According to GGA-PBEsol, tetragonal Al2Ni (I4/mmm) has a near-Fermi-level density of states (DOS, window half-width ≈ 0.4 eV) of 0.276 states/eV per atom.

At the GGA-PBE level, a (100) film of CoNi3Si4 (about 8 Å thick (on the ordered crystal's own axes)) shows a near-Fermi-level density of states (DOS, window half-width ≈ 0.2 eV) of 0.481 states/eV per atom.

According to SevenNet-0 (machine-learned potential), neutral In_{Ga} in trigonal GaIn2ScN4 (P3m1) (32-atom cell, from the pure elements) has an E_form of 0.64 eV.

At the GGA-PBE level, a (100)-oriented surface of tetragonal Pb2Mg2Ba (P4/nmm) (7.4 Å film) (remark: doubtful: it includes the strain energy of another functional's geometry) shows a γ_surf of 0.52 J/m².

According to PBE+D3(BJ), Sb substituting for Se (next to 2 Pt and 1 Sn) in SnPtS2Se2 (Pm) (1 in 8) has an a-axis length of 5.178 Å, a unit-cell edge length b of 3.775 Å, a c-axis length of 6.477 Å, an average bond length at the dopant site (3 nearest neighbors) of 2.725 Å and a volume change per atom of -1.131 %.

According to GGA-PBE, neutral O_{i} in orthorhombic NiPdSi2 (Pmc21) (32-atom cell) has a near-Fermi-level density of states (DOS, window half-width ≈ 0.4 eV) of 0.289 states/eV per atom.

According to GGA-PBE, a neutral Ru-on-Ni antisite in RuNiAl2 (P4/mmm) (32-atom cell) has a near-Fermi-level density of states (DOS, window half-width ≈ 0.4 eV) of 0.425 states/eV per atom.

At the PET-OMat-S (machine-learned potential) level, tetragonal In3SbP2 (I-4m2) shows a K_0 of 48 GPa.

According to HSE06@PBE, a (001)-oriented surface of orthorhombic BaCO3 (Pnma) (13.3 Å film) has a calculated VBM–CBM gap of 4.94 eV.

At the r²SCAN+D3(BJ) level, rhombohedral Li9PN2 (R-3m) (remark: doubtful: the cell and its end members may not have kept one structure) shows a ΔE_mix vs. P6/mmm Li3N and P6/mmm Li3P of 60.73 meV/atom.

According to MACE-MPA-0 (machine-learned potential), a neutral H interstitial in Nb2Cr2CN (P21/m) (24-atom cell, from the pure elements) has an E_form of -0.14 eV.

At the PET-MAD-S 1.6 (machine-learned potential) level, neutral V_{Y} (site 3 of 3) in trigonal InSc2Y3P6 (P3m1) (48-atom cell, from the pure elements) shows an E_form of 6.25 eV.

At the GGA-PBEsol level, N substituting for O in a sheet of MgTiO3 (1 in 18) shows an a-axis length of 5.157 Å, a thickness d from the bottommost to the topmost atom of 3.093 Å, an average bond length at the dopant site (3 nearest neighbors) of 2.006 Å and a relative variation of the area per atom of 0.598 %.

At the PBE+D3(BJ) level, Bi substituting for Hf in HfTaTe4 (P-3m1) (1 in 4) shows a ΔE_sub of 3.27 eV.

At the GGA-PBE level, a (0001)-oriented surface of hcp Ni (P63/mmc) (4.1 Å film) shows a workfunction of 5.02 eV. When Ni (Fm-3m) is measured, the work function is 4.9 eV (approximate value, surface cleanliness uncertain).

According to LDA, Hf substituting for Sc (site 3 of 3) in Sc2Nb2BC (Cm) (12.5% Hf) has a near-Fermi-level density of states (DOS, window half-width ≈ 0.4 eV) of 0.617 states/eV per atom.

At the GGA-PBEsol level, the (110) surface of HfTiGe2Si2 (F222) (8.6 Å film) shows an average nearest-neighbour interatomic distance of 2.571 Å, an extent of the slab's atomic coordinates along the surface normal of 7.590 Å and a shortest nearest-neighbor distance of 2.533 Å.

According to GGA-PBEsol, neutral V_{Te} (site 2 of 2) in monoclinic Ge2STe (Cm) (32-atom cell, from the pure elements) has an E_form of 1.68 eV.

According to GGA-PBE, As_{S} (site 2 of 3) in rhombohedral Sn4S7Se (R3m) (7.14% As) has an a-axis length of 7.485 Å, a c-axis length of 18.48 Å, an average bond length at the dopant site (3 nearest neighbors) of 2.757 Å and a volume change per atom of 0.414 %.

At the LDA level, a sheet of monoclinic GaCuBr4 (P2/m) (1 layer) shows a VBM depth below vacuum of 5.44 eV.

At the GGA-PBEsol level, InVC2 (R3m) shows a calculated VBM–CBM gap of 0.60 eV.

At the HSE06@PBE level, monoclinic ZnLi2GeO4 (C2/m) shows a calculated minimum direct band gap of 4.806 eV.

At the PET-MAD-S 1.6 (machine-learned potential) level, monoclinic GaIn4BP3As3 (Cm) shows an isotropic aggregate V_P of 4.802 km/s, an isotropic aggregate V_S of 2.683 km/s and a Debye characteristic temperature from elastic data of 311.8 K.

According to LAK, Si_{Al} (4-fold site) in hexagonal Al3ScC3 (P63/mmc) (1 in 18) (remark: doubtful: it includes the strain energy of another functional's geometry) has a ΔE_sub of 0.71 eV.